{"compound": "hydroxylated anatase TiO2(001), with 4.7 terminal OH per nm²", "system": "O atom (in C4H11O3Ti; bonded to H and Ti; accepting an H bond from O, donating an H bond to O) of the adsorbed product of the step O-Ti(OEt)3* + H2O → O-Ti(OH)(OEt)2* + EtOH (earlier: Ti(OEt)4 monomer binds at O-H and loses OEt as EtOH), coverage 0.78 per nm²", "method": "r2SCAN ΔSCF on r2SCAN+rVV10 geometries", "remark": "its lab check passed, but had no case like this; the real surface's full reconstruction is left out; the product may have lower forms", "O 1s binding energy (referenced to the vacuum level of the adsorbate-free surface, calibrated to one measured line) [eV]": 536.50, "EB(O 1s) − EB(substrate O 1s) [eV]": 0.85, "O 1s CLS in the initial-state approximation, relative to the substrate peak [eV]": -0.37, "final-state contribution to the O 1s core-level shift relative to the substrate peak [eV]": 1.22}
{"compound": "hydroxylated wurtzite ZnO(0001), with 5.6 bridging OH per nm²", "system": "surface O atom (bonded to 3 Zn, and to Zn of the adsorbate; level with the adsorbate-free surface's top heavy atom) beside the adsorbed product of the step O-H* + ZnMe2 → O-ZnMe* + CH4, coverage 0.92 per nm²", "method": "r2SCAN ΔSCF on r2SCAN+rVV10 geometries", "remark": "its lab check passed, but had no case like this; the slab has an unscreened polarization field; the slab's own field lowers the top's lines by roughly 0.2 eV against the substrate's; the product may have lower forms", "O 1s binding energy (referenced to the vacuum level of the adsorbate-free surface, calibrated to one measured line) [eV]": 532.71, "EB(O 1s) − EB(substrate O 1s) [eV]": -0.56, "O 1s CLS in the initial-state approximation, relative to the substrate peak [eV]": -0.51}
{"compound": "bare GaAs(110)", "system": "O atom (in OH; bonded to H, and to Ga of the surface) of the adsorbed product of the step H2O → OH* + H* (H2O dissociates at a bond to H), coverage 0.74 per nm²", "method": "HSE06 ΔSCF on r2SCAN+rVV10 geometries", "remark": "its lab check passed, but had no case like this; the product may have lower forms", "O 1s binding energy (referenced to the vacuum level of the adsorbate-free surface, calibrated to one measured line) [eV]": 535.06}
{"compound": "hydroxylated rutile-phase SnO2(110) with 4.7 on-top OH and 4.7 bridging OH per square nanometre", "system": "O atom (in CH4InO; bonded to H and In; accepting 2 H bonds from O) of the adsorbed product of the step O-InMe2* + H2O → O-InMe(OH)* + CH4 (earlier: InMe3 binds at O-H and loses Me as CH4), coverage 0.78 per nm²", "method": "PBEsol ΔSCF on r2SCAN+rVV10 geometries", "remark": "its lab check passed, but had no case like this; the product may have lower forms", "O 1s binding energy (referenced to the vacuum level of the adsorbate-free surface, calibrated to one measured line) [eV]": 537.33, "EB(O 1s) − EB(substrate O 1s) [eV]": 1.39}
{"compound": "silanol-terminated SiO2 (α-cristobalite, (101) face) with 4.9 single ≡Si–OH sites per nm²", "system": "O atom (in C2H6GaO3; bonded to C and O) of the adsorbed product of the step O-GaMe2* + O3 → O-GaMe(OOOMe)* (earlier: GaMe3 binds at O-H and loses Me as CH4), coverage 0.61 per nm²", "method": "PBEsol ΔSCF on r2SCAN+rVV10 geometries", "remark": "its lab check passed, but had no case like this; the product may have lower forms", "O 1s binding energy (referenced to the vacuum level of the adsorbate-free surface, calibrated to one measured line) [eV]": 539.03, "EB(O 1s) − EB(substrate O 1s) [eV]": 1.09}
{"compound": "hydroxylated α-Al2O3(0001) surface with 15.3 bridging OH groups per nm²", "system": "surface O atom (bonded to H and 2 Al, and to Al of the adsorbate; donating 2 H bonds to O; level with the adsorbate-free surface's top heavy atom; one of 2 alike) beside the adsorbed product of the step O-AlMe(OiPr)* + O3 → O-Al(OiPr)(OOOMe)* (earlier: AlMe2(OiPr) monomer binds at O-H and loses Me as CH4), coverage 0.73 per nm²", "method": "r2SCAN ΔSCF on r2SCAN+rVV10 geometries", "remark": "its lab check passed, but had no case like this; the product may have lower forms", "O 1s binding energy (referenced to the vacuum level of the adsorbate-free surface, calibrated to one measured line) [eV]": 536.06, "EB(O 1s) − EB(substrate O 1s) [eV]": 1.82, "O 1s CLS in the initial-state approximation, relative to the substrate peak [eV]": 1.22, "final-state contribution to the O 1s core-level shift relative to the substrate peak [eV]": 0.60}
{"compound": "bare amorphous HfO2 substrate", "system": "surface O atom (bonded to H and 2 Hf; 0.5 Å below the adsorbate-free surface's top heavy atom) beside reacted HCl (split into Cl (on Hf) and H (on O)), coverage 0.84 per nm²", "method": "PBEsol ΔSCF on r2SCAN+rVV10 geometries", "remark": "its lab check passed, but had no case like this; one small patch, and a learned potential made the glass; other products may be lower", "O 1s binding energy (referenced to the vacuum level of the adsorbate-free surface, calibrated to one measured line) [eV]": 537.26, "EB(O 1s) − EB(substrate O 1s) [eV]": 1.48}
{"compound": "(111) surface of platinum with 25% of its fcc hollows occupied by oxygen in a 2×2 superstructure", "system": "O atom (in CO; bonded to C) of the adsorbed product of the step Ru(dmbd)(CO)3 → Ru(dmbd)(CO)2* + CO* (dmbd = 2,3-dimethylbutadiene), coverage 0.94 per nm²", "method": "PBEsol ΔSCF on r2SCAN+rVV10 geometries", "remark": "its lab check passed, but had no case like this; the program warned about the relaxation's electronic state; the product may have lower forms", "O 1s binding energy (referenced to the Fermi level, calibrated to one measured line) [eV]": 532.80}
{"compound": "hydroxylated MgO(111) (13.1 bridging OH/nm²)", "system": "surface O atom (bonded to W of the adsorbate; accepting an H bond from O; 2.6 Å above the adsorbate-free surface's top heavy atom) beside reacted WF6 (split into F5OW (with O from the slab, with no bond to the surface) and F (on Mg)), coverage 1.09 per nm²", "method": "PBEsol ΔSCF on r2SCAN+rVV10 geometries", "remark": "its lab check passed, but had no case like this; other products may be lower", "O 1s binding energy (referenced to the vacuum level of the adsorbate-free surface, calibrated to one measured line) [eV]": 534.30, "EB(O 1s) − EB(substrate O 1s) [eV]": 1.93}
{"compound": "hydroxylated monoclinic ZrO2(001), with 7.5 bridging OH per nm²", "system": "surface O atom (bonded to 2 Zr, and to Hf of the adsorbate; 0.7 Å below the adsorbate-free surface's top heavy atom; one of 2 alike) beside the adsorbed product of the step O-H* + Hf(NMe2)4 → O-Hf(NMe2)3* + HNMe2, coverage 0.93 per nm²", "method": "PBEsol ΔSCF on r2SCAN+rVV10 geometries", "remark": "its lab check passed, but had no case like this; the product may have lower forms", "O 1s binding energy (referenced to the vacuum level of the adsorbate-free surface, calibrated to one measured line) [eV]": 534.75, "EB(O 1s) − EB(substrate O 1s) [eV]": -0.39}
{"compound": "hydroxylated hexagonal La2O3(0001), with 10.0 OH per nm²", "system": "surface O atom (bonded to O and 5 La; 3.5 Å below the adsorbate-free surface's top heavy atom) beside reacted ClF3 (split into ClF2 (on La) and F (on La)), coverage 0.83 per nm²", "method": "HSE06 ΔSCF on r2SCAN+rVV10 geometries", "remark": "its lab check passed, but had no case like this; one of several forms of this termination; the surface is metastable, as it has a lower form; other products may be lower; a little less sure, as it converged slowly", "O 1s binding energy (referenced to the vacuum level of the adsorbate-free surface, calibrated to one measured line) [eV]": 535.16}
{"compound": "clean c-TaN(100) with a distorted structure", "system": "O atom (bonded to H and C, and to Ta of the surface) of intact adsorbed EtCOOH, coverage 0.65 per nm²", "method": "PBEsol ΔSCF on r2SCAN+rVV10 geometries", "remark": "its lab check passed, but had no case like this; the thin slab distorts; the surface is metastable, as it has a lower form; the slab is probably too thin, so it may be 0.4 eV off; at best metastable, as a reacted form is lower", "O 1s binding energy (referenced to the Fermi level, calibrated to one measured line) [eV]": 533.65}
{"compound": "Mo(110) (clean surface)", "system": "O atom (bonded to C and Hf) of intact adsorbed Hf(OEt)4, coverage 0.65 per nm²", "method": "PBEsol ΔSCF on r2SCAN+rVV10 geometries", "remark": "its lab check passed, but had no case like this", "O 1s binding energy (referenced to the Fermi level, calibrated to one measured line) [eV]": 531.48}
{"compound": "Co(0001) (clean surface)", "system": "O atom (bonded to 3 Co of the surface) of the adsorbed product of the step OMe* → O* + CH3* (earlier: OMe is adsorbed alone), coverage 1.19 per nm²", "method": "r2SCAN ΔSCF on r2SCAN+rVV10 geometries", "remark": "the product may have lower forms", "O 1s binding energy (referenced to the Fermi level, calibrated to one measured line) [eV]": 529.12}
{"compound": "amorphous InGaZnO4 with 6.9 OH per nm²", "system": "surface O atom (bonded to Ga and Zn, and to Ta of the adsorbate; 0.9 Å below the adsorbate-free surface's top heavy atom) beside the adsorbed product of the step O-Ta(NtBu)(NEt2)2* + H2O → O-Ta(NtBu)(NEt2)(OH)* + HNEt2 (earlier: Ta(NtBu)(NEt2)3 binds at O-H and loses NEt2 as HNEt2), coverage 0.86 per nm²", "method": "HSE06 ΔSCF on r2SCAN+rVV10 geometries", "remark": "its lab check passed, but had no case like this; one small patch, and a learned potential made the glass; the surface is metastable, as it has a lower form; the product may have lower forms", "O 1s binding energy (referenced to the vacuum level of the adsorbate-free surface, calibrated to one measured line) [eV]": 534.72, "EB(O 1s) − EB(substrate O 1s) [eV]": 0.18}
{"compound": "amorphous Al2O3 between Mo(110) electrodes with 6.2 more O per nm²", "system": "O atom (bonded to 1 B at 1.37 Å and 1 Al at 1.77 Å with an angle of 119°; bonded to the added B; 2.5 Å into the amorphous Al2O3 from the electrode's outer plane) at interstitial B (1.2 Å outside the electrode's outer plane) in a stack", "method": "LAK ΔSCF on r2SCAN geometries", "remark": "atoms' shifts narrowly missed their lab check; one small model of the interface; the stack has a lower, rebuilt form; includes a wider rearrangement of the stack; atoms move off their sites; the oxide's binding energies are probably too high", "O 1s BE (vs. EF, calibrated to one measured line) [eV]": 531.31}